DFT results

At the r2SCAN+rVV10 on rev-vdW-DF2 geometries level, an ordered monolayer of the amine C10H6F17N (R-NH2 → RNH2*, R = 1H,1H,2H,2H-perfluorodecyl) on bare Cu(111) (3.64 molecules per nm², 2 per cell) (remark: not checked against measurements) shows an energy of reaction per attached molecule starting from the unfunctionalised substrate and the gas (negative if downhill) of -1.62 eV and a work function Φ of the uncoated substrate of 4.93 eV.
At the optB88-vdW on rev-vdW-DF2 geometries level, an ordered monolayer of the phosphonic acid C8H19O3P (R-PO(OH)2 → RPO3* + H2, R = octyl) on unmodified molybdenum (110) (3.58 molecules per nm², 1 per cell) (remark: not checked against measurements) shows an energy of reaction per attached molecule starting from the unfunctionalised substrate and the gas (negative if downhill) of -4.29 eV.
At the BEEF-vdW on rev-vdW-DF2 geometries level, an ordered monolayer of the phosphonic acid C12H11O3P (R-PO(OH)2 → RPO3H* + H*, R = biphenyl-4-yl, H* on a surface anion) on bare monoclinic HfO2(001) (3.79 molecules per nm², 2 per cell) (remark: not checked against measurements; includes a rearrangement of the surface) shows an energy of reaction per attached molecule starting from the unfunctionalised substrate and the gas (negative if downhill) of -3.03 eV.
At the optB88-vdW on rev-vdW-DF2 geometries level, an ordered monolayer of the phosphonic acid C8H19O3P (R-PO(OH)2 → RPO3* + H2, R = octyl) on unmodified ruthenium (0001) (4.54 molecules per nm², 2 per cell) (remark: not checked against measurements) shows an energy of reaction per attached molecule starting from the unfunctionalised substrate and the gas (negative if downhill) of -2.86 eV.
According to rev-vdW-DF2, an ordered monolayer of the thiol C11H24S (R-SH → RS* + ½ H2, R = undecyl) on unmodified tungsten (110) (4.72 molecules per nm², 1 per cell) (remark: not checked against measurements) has an energy of reaction per attached molecule starting from the unfunctionalised substrate and the gas (negative if downhill) of -3.21 eV, a reaction energy per unit area relative to the uncoated surface and gas-phase molecules (negative = favorable) of -15.2 eV/nm² and a work function Φ of the uncoated substrate of 5.07 eV.